Q: What does HSE06 ΔSCF give for an O atom (bonded to 4 La at 2.31 to 2.61 Å; 6.1 Å into the amorphous La2O3 from the interface) in a stack of a-La₂O₃-coated a-SiO₂ (remark: atoms' shifts narrowly missed their lab check; one small model of the interface)?
A: The O 1s CLS vs. mean BE inside a-La₂O₃ is 0.24 eV.

Q: What does HSE06 ΔSCF on r²SCAN geometries give for an O atom (neighbours Zn at 1.89 Å (which has 4 O), Ga at 1.89 Å (5 O), In at 2.20 Å (6 O), In at 2.49 Å (5 O); 3.98 Å from the defect) at an O vacancy holding one H (charge +1; as H on metal; the missing O was bonded to 3 In and 1 Zn; nearest metals Zn at 2.1 Å, In at 2.1 Å, In at 2.6 Å, In at 2.8 Å and Ga at 3.0 Å) in amorphous InGaZnO4 (remark: not checked against measurements; a learned potential made the glass; the structure isn't a minimum in HSE06; without the cell's charged background, about 0.2 eV higher per unit of positive charge)?
A: The O 1s binding energy relative to the average for oxygen in the defect-free film is -0.20 eV.

Task: estimate the r²SCAN ΔSCF result for an O atom (bonded to 3 Hf at 2.04 to 2.08 Å; 3.8 Å into the monoclinic HfO2(010) from the electrode's outer plane) in a stack of monoclinic HfO2(010) between Pt(111) electrodes (remark: atoms' shifts narrowly missed their lab check; one small model of the interface; the shift's zero is unsure by a few tenths of an eV).
Answer: O 1s binding energy shift relative to the average in monoclinic HfO₂(010) at 3 to 5.5 Å from the metal -0.31 eV

Q: What does HSE06 ΔSCF on r²SCAN geometries give for N on O's site next to a vacancy of O in MgO [Fm-3m] (charge -1, atom: O with 6 Mg at 2.06 to 2.15 Å, 3.0 Å from the defect) (remark: such values missed their lab check)?
A: The binding-energy shift of the O 1s photoemission peak from its position in the defect-free material is -0.63 eV.

Task: estimate the HSE06 ΔSCF result for an O atom (bonded to 1 Si at 1.62 Å and 2 Zr at 2.20 to 2.28 Å; at the interface) in a stack of m-ZrO₂(001) on a-SiO₂ (remark: atoms' shifts narrowly missed their lab check; one small model of the interface).
Answer: O 1s XPS chemical shift from the mean line in the interior of the monoclinic ZrO₂ layer 0.80 eV

Q: What does r²SCAN ΔSCF give for an O atom (bonded to 1 Ti at 1.80 Å and 2 Hf at 2.08 to 2.21 Å; bonded to the added Ti; 3.9 Å into the amorphous HfO2 from the electrode's outer plane) at Ti on Hf's site (2.6 Å into the amorphous HfO2 from the electrode's outer plane) in a stack of amorphous HfO2 between TiN(001) electrodes with 5.2 more O per nm² (remark: atoms' shifts narrowly missed their lab check; one small model of the interface; the stack has a lower, rebuilt form; the shift's zero is unsure by a few tenths of an eV)?
A: The shift in the oxygen 1s core-electron binding energy from its mean between 3 and 5.5 Å from the metal in defect-free amorphous HfO₂ is -0.37 eV.

Q: What does r²SCAN ΔSCF on HSE06 geometries give for an O atom (bonded to 1 H at 0.96 Å and 2 Al at 1.89 to 1.99 Å; bonded to the added H; 2.6 Å into the amorphous Al2O3 from the interface) at interstitial H (charge +1; 1.9 Å into the amorphous Al2O3 from the interface) in a stack of a-HfO₂-coated a-Al₂O₃ (remark: atoms' shifts narrowly missed their lab check; one small model of the interface)?
A: The change in the same atom's O 1s binding energy on introducing the defect is 2.70 eV.

Task: estimate the r²SCAN ΔSCF result for an O atom (neighbours In at 2.16 Å (which has 5 O), In at 2.16 Å (5 O), Ga at 2.17 Å (5 O), In at 2.24 Å (6 O)) in amorphous In-Ga-Zn oxide (In:Ga:Zn = 3:1:2) (defect-free, quenched sample 4) (remark: not checked against measurements; a learned potential made the glass).
Answer: O 1s binding energy relative to the average for oxygen in the defect-free film -0.52 eV

Task: estimate the r²SCAN ΔSCF on HSE06 geometries result for an O atom (bonded to 2 Si at 1.62 to 1.65 Å with an angle of 149°; 1.6 Å from the defect's centre; 0.3 Å into the Si from the interface) at a regular Si-Si bond with added 2 F (charge 0; 0.6 Å into the Si from the interface) in a stack of atomistic model 3 of SiO₂ on the (001) surface of silicon (remark: atoms' shifts narrowly missed their lab check; one small model of the interface; atoms move off their sites; includes this model's interface dipole).
Answer: oxygen 1s binding energy minus its average over the interior of the amorphous SiO₂ lacking the defect -0.77 eV

Q: What does HSE06 ΔSCF on HSE06+D3(BJ) geometries give for an O atom (bonded to 3 Al at 1.76 to 1.84 Å; 1.9 Å into the amorphous Al2O3 from the interface) in a stack of amorphous Al₂O₃ on single-layer MoS₂ (remark: atoms' shifts narrowly missed their lab check; one small model of the interface)?
A: The O 1s CLS vs. mean BE inside a-Al₂O₃ is 0.19 eV.

Q: What does PBEsol ΔSCF on HSE06 geometries give for an O atom (bonded to 1 Si at 1.69 Å and 2 Hf at 2.06 to 2.15 Å; 1.9 Å from the defect's centre; 0.2 Å into the monoclinic HfO2 from the interface) at an O vacancy (charge 0; 0.2 Å into the monoclinic HfO2 from the interface) in a stack of m-HfO₂(001) on a-SiO₂ (remark: atoms' shifts narrowly missed their lab check; one small model of the interface)?
A: The O 1s BE shift vs. the mean BE inside defect-free m-HfO₂ is 0.46 eV, the O 1s ΔBE, initial-state part (ref. mean line inside defect-free m-HfO₂) is 0.05 eV and the O 1s core-level shift due to final-state effects, taking as reference the mean line inside the defect-free monoclinic HfO₂ layer is 0.41 eV.

Q: What does r²SCAN ΔSCF give for an O atom (of a hydroxyl; neighbours Ga at 1.97 Å (which has 5 O), Zn at 2.08 Å (4 O), In at 2.32 Å (3 O); H at 0.987 Å; 0.99 Å from the defect) at interstitial H (charge -1; as a hydroxyl; nearest metals Ga at 2.4 Å, Zn at 2.4 Å, Ga at 2.6 Å, In at 2.8 Å and Zn at 2.9 Å) in amorphous In-Ga-Zn oxide (In:Ga:Zn = 2:2:1) (remark: a learned potential made the glass; it may ionize in a larger cell; metals trap two of the electrons, and in HSE06 such forms are almost never as stable as charge +1; without the cell's charged background, about 0.2 eV higher per unit of positive charge)?
A: The O 1s binding energy relative to the average for oxygen in the defect-free film is 1.71 eV.

Q: What does LAK ΔSCF on r²SCAN geometries give for an O atom (bonded to 2 Ti at 1.99 to 2.14 Å and 2 Zr at 2.17 to 2.23 Å; 1.8 Å into the monoclinic ZrO2(010) from the electrode's outer plane) in a stack of stack of ZrO₂ (monoclinic, (010) orientation) between TiN(001) electrodes with its oxygen content raised by 5.5 atoms/nm² (remark: atoms' shifts narrowly missed their lab check; one small model of the interface; the shift's zero is unsure by a few tenths of an eV)?
A: The O 1s binding energy shift relative to the average in monoclinic ZrO₂(010) at 3 to 5.5 Å from the metal is -0.32 eV.

Task: estimate the HSE06 ΔSCF result for an O atom (bonded to 3 Hf at 1.98 to 2.15 Å; 6.2 Å into the amorphous HfO2 from the interface) in a stack of HfO2 on Ge(001) (remark: atoms' shifts narrowly missed their lab check; one small model of the interface).
Answer: O 1s CLS vs. mean BE inside a-HfO₂ -0.04 eV

Task: estimate the PBEsol ΔSCF on r²SCAN+rVV10 geometries result for an O atom (bonded to S) of intact adsorbed MeSO3H on dried amorphous SiO2, with strained, exposed Si and 1.4 free OH per nm² (coverage 0.69 per nm²) (remark: not checked against measurements; one small patch, and a learned potential made the glass; the surface is metastable, as it has a lower form; at best metastable, as a reacted form is lower).
Answer: O 1s BE shift (ref. S-bonded O in MeSO3H gas) 0.43 eV

Task: estimate the HSE06 ΔSCF on r²SCAN geometries result for a Si–Na defect pair (SiZn–NaZn) in ZnO (charge +1, atom: O with 1 Si at 1.63 Å, 2 Zn at 2.07 to 2.09 Å and 1 Na at 2.26 Å, 1.6 Å from the defect) (remark: such values missed their lab check).
Answer: binding-energy shift of the O 1s photoemission peak from its position in the defect-free material 1.51 eV

Q: What does PBEsol ΔSCF on r²SCAN geometries give for an O atom (bonded to 4 Hf at 2.05 to 2.69 Å; 2.1 Å from the defect's centre; 3.4 Å into the amorphous HfO2 from the electrode's outer plane) at an O vacancy (2.2 Å into the amorphous HfO2 from the electrode's outer plane) in a stack of amorphous HfO2 between Ru(0001) electrodes (remark: atoms' shifts narrowly missed their lab check; one small model of the interface; the stack has a lower, rebuilt form; includes a wider rearrangement of the stack; the shift's zero is unsure by a few tenths of an eV)?
A: The shift in the oxygen 1s core-electron binding energy from its mean between 3 and 5.5 Å from the metal in defect-free amorphous HfO₂ is -0.02 eV, the initial-state O 1s binding-energy shift with respect to the mean peak position 3–5.5 Å from the metal in amorphous HfO₂ without the defect is 0.20 eV and the core-hole screening contribution to the O 1s binding energy shift, referenced to the average over sites 3–5.5 Å from the metal in defect-free a-HfO₂ is -0.22 eV.

Task: estimate the r²SCAN ΔSCF result for an O atom (of a hydroxyl; neighbours Ga at 1.97 Å (which has 5 O), Zn at 2.10 Å (4 O), Zn at 2.21 Å (4 O); H at 0.971 Å; 0.97 Å from the defect) at interstitial H (charge +1; as a hydroxyl; nearest metals Ga at 2.3 Å, Zn at 2.4 Å, Zn at 2.5 Å, Zn at 2.6 Å and In at 3.1 Å) in amorphous In-Ga-Zn oxide (In:Ga:Zn = 1:1:2) (remark: a learned potential made the glass; without the cell's charged background, about 0.2 eV higher per unit of positive charge).
Answer: O 1s binding energy relative to the average for oxygen in the defect-free film 2.09 eV

Q: What does PBEsol ΔSCF on r²SCAN+rVV10 geometries give for an O atom (in ClMoO2; bonded to Mo, and to Ru of the surface; one of 2 alike) of reacted MoO2Cl2 (split into ClMoO2 (on O and Ru) and Cl (on Ru)) on Ru(0001)-(2×2) with 0.25 ML of O in hcp sites (coverage 0.99 per nm²) (remark: not checked against measurements; other products may be lower)?
A: The O 1s BE shift (after adding the work function of the surface without adsorbates, reference: O attached to Mo in MoO₂Cl₂ vapor) is -3.00 eV.

Q: What does PBEsol ΔSCF on HSE06 geometries give for an O atom (bonded to 1 H at 0.98 Å, 1 Zn at 1.97 Å and 1 In at 2.14 Å; bonded to the added H; 1.7 Å into the amorphous In3GaZn2O8 from the interface) at an O vacancy with added 2 H (charge +2; 2.0 Å into the amorphous In3GaZn2O8 from the interface) in a stack of a-Al₂O₃-coated a-In₃GaZn₂O₈ (remark: atoms' shifts narrowly missed their lab check; one small model of the interface; includes a wider rearrangement of the stack; the passivant doesn't stay bonded at the defect)?
A: The change in the same atom's O 1s binding energy on introducing the defect is 1.71 eV, the initial-state part of the defect-induced O 1s BE shift (same atom, with vs. without the defect) is 1.07 eV and the screening part of the defect-induced O 1s core-level shift (same atom, with vs. without the defect) is 0.64 eV.

Q: What does PBEsol ΔSCF on r²SCAN+rVV10 geometries give for an O atom (bonded to C and Si, and to Al of the surface) of intact adsorbed SiMe3(OEt) on a-Al₂O₃ functionalized with OH at 7.2 groups/nm² (coverage 0.90 per nm²) (remark: not checked against measurements; one small patch, and a learned potential made the glass; the surface is metastable, as it has a lower form)?
A: The core-level O 1s binding-energy shift (relative to O bonded to C and Si in gaseous SiMe3(OEt)) is 0.97 eV.

Task: estimate the HSE06 ΔSCF on r²SCAN geometries result for an O atom (neighbours Ga at 1.85 Å (which has 4 O), Zn at 1.99 Å (4 O), In at 2.10 Å (5 O); 2.66 Å from the defect) at an O vacancy (charge 0; the missing O was bonded to 1 In, 1 Ga and 2 Zn; nearest metals Ga at 1.5 Å, Zn at 1.5 Å, Zn at 2.3 Å, In at 2.7 Å and Ga at 3.4 Å) in amorphous In-Ga-Zn oxide (In:Ga:Zn = 1:3:2) (remark: not checked against measurements; a learned potential made the glass).
Answer: O 1s binding energy relative to the average for oxygen in the defect-free film -0.10 eV

Task: estimate the HSE06 ΔSCF result for an O atom (bonded to 1 Si at 1.61 Å and 1 Hf at 1.98 Å with an angle of 148°; 5.4 Å into the amorphous HfSiO4 from the interface) in a stack of Si(001)–HfSiO₄ interface (remark: atoms' shifts narrowly missed their lab check; one small model of the interface).
Answer: O 1s CLS vs. mean BE inside a-HfSiO₄ -0.59 eV

Task: estimate the HSE06 ΔSCF on r²SCAN geometries result for Sn-site Bi (BiSn) in rutile SnO₂ [P4₂/mnm] (charge -1, atom: O with 2 Sn at 2.00 to 2.01 Å and 1 Bi at 2.27 Å, 2.3 Å from the defect) (remark: such values missed their lab check).
Answer: binding-energy shift of the O 1s photoemission peak from its position in the defect-free material -1.07 eV

Task: estimate the LAK ΔSCF on r²SCAN geometries result for an O atom (of a hydroxyl; neighbours In at 2.19 Å (which has 6 O), In at 2.29 Å (6 O), In at 2.33 Å (6 O); H at 0.992 Å; 0.99 Å from the defect) at interstitial H (charge +1; as a hydroxyl; nearest metals In at 2.7 Å, In at 2.8 Å, In at 2.8 Å, In at 3.0 Å and In at 3.0 Å) in a-InGaO (In:Ga = 3:1) (remark: a learned potential made the glass; includes a lasting rearrangement of the glass; without the cell's charged background, about 0.2 eV higher per unit of positive charge).
Answer: O 1s binding energy relative to the average for oxygen in the defect-free film 1.13 eV

Q: What does HSE06 ΔSCF on r²SCAN geometries give for an O atom (of a hydroxyl; neighbours Ga at 1.88 Å (which has 5 O), Zn at 2.20 Å (5 O); H at 0.964 Å; 0.96 Å from the defect) at interstitial H (charge -1; as a hydroxyl; nearest metals Ga at 2.6 Å, Zn at 2.7 Å, Ga at 3.1 Å, Ga at 3.2 Å and Ga at 3.3 Å) in a-GaZnO (Ga:Zn = 5:1) (remark: a learned potential made the glass; metals trap two of the electrons, and in HSE06 such forms are almost never as stable as charge +1; includes a lasting rearrangement of the glass; without the cell's charged background, about 0.2 eV higher per unit of positive charge)?
A: The O 1s binding energy relative to the average for oxygen in the defect-free film is -0.17 eV.

Q: What does HSE06 ΔSCF give for an O atom (bonded to 2 Ga at 1.91 to 1.93 Å and 1 Zn at 1.98 Å; 4.2 Å into the amorphous InGa3Zn2O8 from the interface) in a stack of amorphous Al2O3 on amorphous InGa3Zn2O8 (remark: atoms' shifts narrowly missed their lab check; one small model of the interface)?
A: The O 1s CLS vs. mean BE inside a-InGa₃Zn₂O₈ is 0.79 eV.

Task: estimate the PBEsol ΔSCF on HSE06 geometries result for an O atom (bonded to 3 Al at 1.80 to 1.98 Å; 4.7 Å from the defect's centre; 1.2 Å into the amorphous Al2O3 from the interface) at an O vacancy (charge +2; 2.0 Å into the amorphous Al2O3 from the interface) in a stack of a-Al₂O₃-coated a-InGaZnO₄ (remark: atoms' shifts narrowly missed their lab check; one small model of the interface; includes a wider rearrangement of the stack; not converged with the cell's size).
Answer: change in the same atom's O 1s binding energy on introducing the defect 1.21 eV and initial-state part of the defect-induced O 1s BE shift (same atom, with vs. without the defect) 1.08 eV

Q: What does HSE06 ΔSCF give for an O atom (bonded to 3 Al at 1.77 to 1.84 Å; 1.1 Å into the amorphous Al2O3 from the interface at the N face (000-1) of GaN) in a stack of Al2O3 on GaN(0001) (remark: atoms' shifts narrowly missed their lab check; one small model of the interface; the glass has partly ordered)?
A: The O 1s CLS vs. mean BE inside a-Al₂O₃ is 0.21 eV.

Q: What does HSE06 ΔSCF on r²SCAN geometries give for an O atom (neighbours Zn at 1.94 Å (which has 4 O), Zn at 2.00 Å (4 O), In at 2.12 Å (6 O), In at 2.15 Å (6 O)) in a-InZnO (In:Zn = 1:3) (defect-free, quenched sample 4) (remark: not checked against measurements; a learned potential made the glass)?
A: The O 1s binding energy relative to the average for oxygen in the defect-free film is 0.20 eV.

Q: What does HSE06 ΔSCF on r²SCAN+rVV10 geometries give for an O atom (in C2H4O; bonded to C, and to Si of the surface) of reacted MeCHO (inserted into a surface Si-N bond) on amorphous Si₃N₄ surface with 4.3 NH₂ and 4.3 NH groups per nm² (coverage 0.86 per nm²) (remark: not checked against measurements; one small patch, and a learned potential made the glass; the surface is metastable, as it has a lower form; other products may be lower)?
A: The core-level O 1s binding-energy shift (relative to O bonded to C in gaseous MeCHO) is -3.13 eV.

Task: estimate the HSE06 ΔSCF on r²SCAN geometries result for an O atom (neighbours Ga at 1.91 Å (which has 4 O), Zn at 1.96 Å (4 O), In at 2.24 Å (6 O), In at 2.33 Å (6 O); 2.3 Å from the defect) at an O vacancy (charge +2; the missing O was bonded to 1 In and 2 Ga; nearest metals In at 2.0 Å, Ga at 2.6 Å, Ga at 2.7 Å, Zn at 3.1 Å and Zn at 3.3 Å) in amorphous In-Ga-Zn oxide (In:Ga:Zn = 2:1:1) (remark: not checked against measurements; a learned potential made the glass; without the cell's charged background, about 0.2 eV higher per unit of positive charge).
Answer: O 1s binding energy relative to the average for oxygen in the defect-free film 0.54 eV